- NaB2PO6 (space group P21, no. 4): r²SCAN magnetization M 0.00 μB per atom